The band of the O-H stretch of hydrogen-bonded OH bonded to Si (the lower in wavenumber of 2 such; one mode per cell) at the reacting site before the step O-H* + O-Si(nPr)Cl2* → (O)2Si(nPr)Cl* + HCl (earlier: Si(nPr)Cl3 binds at O-H and loses Cl as HCl) on amorphous SiO2 surface model (OH coverage = 4.1 nm⁻²) (slab model with a cell area of 1.5 nm²) was studied in rev-vdW-DF2 (remark: not checked against measurements; one small patch, and a learned potential made the glass), where its IR intensity per cell from the dynamic dipole normal to the surface equals 0.2 km/mol.
Within r²SCAN+rVV10, a 6-atom W cluster on bare rutile TiO2(110) (lowest heaped or upright form) (remark: depends on the slab's thickness) is found to have a d_min(W-W) in the cluster of 2.40 angstrom, a shortest distance to a surface O atom of 2.05 angstrom, a Bader charge transfer from the cluster to the support (positive when the cluster loses electrons) of 3.06 e, a net spin magnetization of the cluster by Hirshfeld partitioning of 0.9 μB and a cluster–substrate binding energy excluding the relaxation of the detached cluster (positive = bound) of 12.53 eV.
the gas-phase ligand-exchange reaction Co(acac)2 + BCl3 → Co(acac)Cl + BCl2OC(CH3)(CHC(CH3)(O)) (acac: acetylacetonate) was studied in PBE0-D3(BJ)//ωB97X-D3(BJ) (remark: not checked against measurements), where its ΔH_r(T = 298 K) equals -59.3 kJ mol⁻¹.
near-interface N_O plus H in an a-SiO2/a-InGaZnO4 stack (6.3 Å into the a-InGaZnO4 from interface 2) was studied in DFT-HSE06 (remark: one site in one model; one charge is only metastable; the glass itself may hold the carrier; includes a wider rearrangement of the stack; an unsure charge correction; this method missed its lab check), where its Fermi level above the amorphous InGaZnO4 VBM at which charge states +2 and +1 have equal formation energy equals 2.83 eV.
InSb (F-43m) with Be on 1.56% of the In sites (2.3×10²⁰ cm⁻³) (periodic array of neutral dopants, at the undoped r2SCAN+rVV10 lattice, no spin-orbit coupling) was studied in TASK on r²SCAN geometries (remark: not checked against measurements), where its number of delocalised holes introduced per dopant equals 1.
manganese substituting for aluminum at the coincidence interface between Al-terminated θ-CuAl2(001) and TiN(001) (interfacial solute density of one atom per 0.72 nm², 1:4 surface cells in coincidence at 0°, TiN side strained by 0.3% and 0.3%) was studied in DFT-r2SCAN (remark: not checked against measurements; an idealized interface, with no sites tried inside the TiN), where its E_seg at the TiN fracture surface vs. a bulk CuAl2 substitutional site (negative = bound) equals 2.57 eV.
Within rev-vdW-DF2, the band of the bend of NH bonded to two B and Si (mixed with the bend of NH bonded to two Si; the lower in wavenumber of 2 such; one mode per cell) at the reacting site after the step N-H* + B2H6 → N-B2H5* + H2 on (0001) face of beta-Si3N4 carrying 6.0 NH2 sites and 6.0 NH sites per nm² (slab model with a cell area of 1.5 nm²) (remark: such values missed their lab check in r2SCAN+rVV10; the product may have lower forms) is found to have a vibrational frequency in the harmonic approximation of 1157 1/cm.
interstitial H near the interface of Al2O3 on In-terminated InAs(001) (2.1 Å into the InAs from interface 2, the lower cation-terminated (001) face of InAs against Al2O3, bonded to 1 As at charge +1, bonded to 1 In at charge -1, Fermi level at the VBM of InAs, against H2 molecules) was studied in DFT-HSE06 (remark: one site in one model; includes a wider rearrangement of the stack; not converged with the cell's size; not checked against measurements), where its E^f (q = +1) equals -0.19 eV and its E^f (q = -1) equals 1.19 eV.
Within PBEsol on HSE06 geometries, the Ge(Al)–V(N) pair in wurtzite AlN (charge +1, spin 1/2, about Cs symmetry, nucleus: Al with 3 N at 1.86 to 1.89 Å, 3.11 Å from the atom with the most spin, mean of 2 alike) is found to have a ²⁷Al quadrupolar coupling constant of 13.0 MHz and an atomic spin population (Voronoi partitioning) of 0.135 electrons.
An O atom (bonded to 3 Zn at 1.90 to 1.94 Å) in In-Ga-Zn oxide (amorphous, 1:1:4 metal atomic ratio) (pristine structure from quench run 5) was studied in HSE06 on r²SCAN geometries (remark: such values missed their lab check; a learned potential made the glass), where its ¹⁷O quadrupole coupling C_Q (eQV_zz/h) equals 3.79 MHz.
Migration of the Zn(Al)–V(Al) pair in theta-Al2O3 (path: the lowest for long-range travel along one line, charge -4) was studied in DFT-HSE06 (remark: the pair may not be bound; not checked against measurements), where its diffusion energy barrier equals 2.34 eV.
A gain peak (mostly the bend of CH bonded to two C and Ru; the 2nd highest in wavenumber of 3 such) in the infrared difference spectrum (after less before, reacting groups only, field normal to the surface, 20 cm-1 line width) of the step RuCp2 → C10H9Ru* + H* (RuCp2 dissociates at a C-H bond of a ring) on Ir(111), with a quarter layer of O in fcc hollows (2×2) (1.0 nm² cell) was studied in r²SCAN+rVV10 (remark: not checked against measurements; the product may have lower forms), where its IR band strength gained per cell, quoted for a single line with the same peak height equals 1.5 km/mol.
interstitial H near the Si(111)/SiO2 interface (0.8 Å into Si, measured from interface 1, 2 Si bonds (q = +1), 1 Si bonds (q = -1)) was studied in TASK (remark: one site in one model; its depth differs with its charge; the same calculation in HSE06 missed its lab check), where its effective correlation energy U for defect charge q = 0 equals -0.12 eV.
Within HSE06 on r²SCAN geometries, an O atom (bonded to 4 In at 2.14 to 2.20 Å) in In2O3 in the amorphous phase (pristine structure from quench run 5) (remark: such values missed their lab check; a learned potential made the glass) is found to have a ¹⁷O quadrupole coupling C_Q (eQV_zz/h) of -1.74 MHz.
Within DFT-r2SCAN, the nearest metal to an H on metal at an O vacancy holding one H (charge -1; with two electrons trapped on metals) in a-In-Ga-O (cation ratio In:Ga = 3:1) (remark: such values missed their lab check; a learned potential made the glass; most sites may ionize in a larger cell; some sites aren't minima in HSE06; some sites include a lasting rearrangement of the glass; most sites are probably less stable than at charge +1) is found to have a ⁷¹Ga nuclear quadrupole coupling constant C_Q (mean absolute value, 7 sites with Ga in that position) of 16.4 MHz, a smallest absolute ⁷¹Ga NQCC (C_Q) across 7 sites where that atom is Ga of 10.7 MHz, a magnitude of the strongest ⁷¹Ga NMR quadrupolar coupling C_Q among 7 such Ga sites of 22.8 MHz and a standard deviation (1σ) of the magnitude of the ⁷¹Ga quadrupolar coupling constant C_Q over 7 sites where that atom is Ga of 4.1 MHz.
a regular As–As bond carrying 2 additional F atoms, near the Al2O3/As-terminated GaAs(001) interface (1.0 Å deep in GaAs, interface 1, top As-terminated GaAs(001)/Al2O3 interface) was studied in HISS (remark: one site in one model; not checked against measurements), where its binding energy against dissociation into 2 free F atoms (positive = bound), with charge 0 conserved equals 8.67 eV.